formula  space group  theory  states at the Fermi level [per eV per atom]
Ca3Ag2Ga2  Pbcm  r²SCAN  0.47
Sr2Mg5Au3  Cmc21  r²SCAN  0.52
Sc8CS3  R-3m  r²SCAN  0.51
Sr2MgPtO6  Fm-3m  r²SCAN  0.32